{"formula": "monoclinic HfO2", "sg": "P21/c", "case": "Zr on Hf's site next to a vacancy of O, on the O site with 4 Hf neighbours at a mean 2.20 Å, net spin 1 μB at charge -1 and 0 μB at charge -2", "xc": "HISS", "remark": "the spin is unsure; such barriers missed their lab check, and real ones can be far lower", "classical barrier to electron trapping by the defect in charge state -1, from configuration-coordinate curves [eV]": 0.09, "non-radiative electron-capture barrier by Marcus theory, starting from charge state -1 [eV]": 0.09}
{"formula": "sinoite (Si2N2O)", "case": "oxygen vacancy, net spin 0 μB at charge +2 and 1 μB at charge +1", "xc": "DD-r2SCAN", "remark": "one charge is never the lowest (negative U); from an extrapolated curve; such barriers missed their lab check, and real ones can be far lower", "classical barrier to electron trapping by the defect in charge state +2, from configuration-coordinate curves [eV]": 1.42}
{"formula": "diamond cubic Si", "case": "pair made of substitutional sulfur and substitutional tin, net spin 0 μB at charge +2 and 1 μB at charge +1", "xc": "DD-r2SCAN", "remark": "such barriers missed their lab check, and real ones can be far lower", "classical activation energy for hole capture at charge +1, from the CC diagram [eV]": 1.40, "ΔE_b for h⁺ capture (Marcus), initial charge state +1 [eV]": 1.69}
{"formula": "β-Ga2O3", "case": "substitutional manganese impurity at the gallium site, on the Ga site with 6 O neighbours at a mean 2.00 Å, net spin 4 μB at charge 0 and 5 μB at charge -1", "xc": "HISS", "remark": "the host also self-traps holes; from an extrapolated curve; such barriers missed their lab check, and real ones can be far lower", "classical activation energy for hole capture at charge -1, from the CC diagram [eV]": 0.85}
{"formula": "wurtzite GaN", "sg": "P63mc", "case": "substitutional potassium impurity at the gallium site, net spin 1 μB at charge -1 and 0 μB at charge -2", "xc": "HISS", "remark": "from an extrapolated curve; such barriers missed their lab check, and real ones can be far lower", "classical activation energy for hole capture at charge -2, from the CC diagram [eV]": 0.71}
{"formula": "monoclinic ZrO2", "sg": "P21/c", "case": "Si on Zr's site, net spin 1 μB at charge +1 and 0 μB at charge 0, in a metastable form at charge +1", "xc": "HISS", "remark": "the host also self-traps holes; such barriers missed their lab check, and real ones can be far lower", "classical activation energy for hole capture at charge 0, from the CC diagram [eV]": 0.01, "ΔE_b for h⁺ capture (Marcus), initial charge state 0 [eV]": 0.01}
{"formula": "4H-SiC", "sg": "P63mc", "case": "W on Si's site, on the quasi-cubic site of Si, net spin 0 μB at charge +2 and 1 μB at charge +1", "xc": "r2SCAN", "remark": "from an extrapolated curve; such barriers missed their lab check, and real ones can be far lower", "classical barrier to electron trapping by the defect in charge state +2, from configuration-coordinate curves [eV]": 2.07}
{"formula": "α-quartz SiO2", "case": "substitutional tellurium impurity at the oxygen site, net spin 1 μB at charge +1 and 0 μB at charge 0", "xc": "HISS", "remark": "such barriers missed their lab check, and real ones can be far lower", "classical activation energy for hole capture at charge 0, from the CC diagram [eV]": 1.85, "ΔE_b for h⁺ capture (Marcus), initial charge state 0 [eV]": 1.65}
{"formula": "indium gallium zinc oxide InGaZnO4", "sg": "P2/m", "case": "substitutional phosphorus impurity at the oxygen site, with its cations ordered, on the O site with 3 In + 1 Zn neighbours at a mean 2.12 Å, net spin 1 μB at charge +4 and 0 μB at charge +3", "xc": "HSE06", "remark": "it has rearranged away from the named sites; one charge is never the lowest (negative U); an unsure charge correction; one vibration describes it poorly; such barriers missed their lab check, and real ones can be far lower", "classical activation energy for hole capture at charge +3, from the CC diagram [eV]": 0.14}
{"formula": "hexagonal La2O3", "sg": "P-3m1", "case": "vacancy of O, on the O site with 6 La neighbours at a mean 2.73 Å, net spin 0 μB at charge +2 and 1 μB at charge +1, in a metastable form at charge +2", "xc": "HSE06", "remark": "the host also self-traps holes; such barriers missed their lab check, and real ones can be far lower", "classical activation energy for hole capture at charge +1, from the CC diagram [eV]": 2.10, "ΔE_b for h⁺ capture (Marcus), initial charge state +1 [eV]": 1.22}
{"formula": "beta-Si3N4", "case": "pair made of a substitutional boron impurity at the silicon site and a hydrogen interstitial, net spin 1 μB at charge -1 and 0 μB at charge -2, in a metastable form at charge -1", "xc": "HISS", "remark": "it has rearranged away from the named sites; one charge is never the lowest (negative U); the pair isn't bound at some charges; from an extrapolated curve; such barriers missed their lab check, and real ones can be far lower", "classical activation energy for hole capture at charge -2, from the CC diagram [eV]": 0.87}
{"formula": "hafnium zirconium oxide HfZrO4", "sg": "Pc", "case": "substitutional platinum impurity at the hafnium site, net spin 1 μB at charge -3 and 0 μB at charge -4", "xc": "r2SCAN", "remark": "it has rearranged away from the named sites; one charge is never the lowest (negative U); one vibration describes it poorly; such barriers missed their lab check, and real ones can be far lower", "classical barrier to electron trapping by the defect in charge state -3, from configuration-coordinate curves [eV]": 0.02, "non-radiative electron-capture barrier by Marcus theory, starting from charge state -3 [eV]": 0.01}
{"formula": "zinc blende InP", "sg": "F-43m", "case": "phosphorus vacancy, net spin 1 μB at charge 0 and 0 μB at charge -1", "xc": "HISS", "remark": "one charge is never the lowest (negative U); such barriers missed their lab check, and real ones can be far lower", "classical barrier to electron trapping by the defect in charge state 0, from configuration-coordinate curves [eV]": 0.00, "non-radiative electron-capture barrier by Marcus theory, starting from charge state 0 [eV]": 0.00, "ΔE_b for h⁺ capture (Marcus), initial charge state -1 [eV]": 0.24}
{"formula": "diamond-cubic Ge", "sg": "Fd-3m", "case": "nitrogen–vacancy pair, net spin 0 μB at charge -1 and 1 μB at charge -2", "xc": "HISS", "remark": "the spin is unsure; from an extrapolated curve; such barriers missed their lab check, and real ones can be far lower", "classical barrier to electron trapping by the defect in charge state -1, from configuration-coordinate curves [eV]": 0.23}
{"formula": "α-Al2O3", "sg": "R-3c", "case": "interstitial C, net spin 0 μB at charge +2 and 1 μB at charge +1, in a metastable form at charge +2", "xc": "HSE06", "remark": "the same atoms are lower as another defect; one charge is never the lowest (negative U); from an extrapolated curve; such barriers missed their lab check, and real ones can be far lower", "classical barrier to electron trapping by the defect in charge state +2, from configuration-coordinate curves [eV]": 0.07}
{"formula": "zinc blende GaP", "sg": "F-43m", "case": "substitutional gold impurity at the gallium site, net spin 1 μB at charge -1 and 0 μB at charge -2", "xc": "HISS", "remark": "from an extrapolated curve; such barriers missed their lab check, and real ones can be far lower", "classical activation energy for hole capture at charge -2, from the CC diagram [eV]": 1.64}
{"formula": "2H-AlN", "case": "substitutional zirconium impurity at the aluminum site, net spin 1 μB at charge 0 and 2 μB at charge -1", "xc": "HSE06", "remark": "such barriers missed their lab check, and real ones can be far lower", "classical barrier to electron trapping by the defect in charge state 0, from configuration-coordinate curves [eV]": 0.04, "non-radiative electron-capture barrier by Marcus theory, starting from charge state 0 [eV]": 0.04}
{"formula": "c-In2O3", "case": "substitutional chromium impurity at the indium site, on the In site with 6 O neighbours at a mean 2.19 Å, net spin 1 μB at charge +2 and 2 μB at charge +1", "xc": "HSE06", "remark": "such barriers missed their lab check, and real ones can be far lower", "classical barrier to electron trapping by the defect in charge state +2, from configuration-coordinate curves [eV]": 0.10, "non-radiative electron-capture barrier by Marcus theory, starting from charge state +2 [eV]": 0.15}
{"formula": "zinc-blende GaAs", "sg": "F-43m", "case": "Ti on Ga's site, net spin 1 μB at charge 0 and 2 μB at charge -1", "xc": "DD-r2SCAN", "remark": "such barriers missed their lab check, and real ones can be far lower", "classical barrier to electron trapping by the defect in charge state 0, from configuration-coordinate curves [eV]": 0.05, "non-radiative electron-capture barrier by Marcus theory, starting from charge state 0 [eV]": 0.05}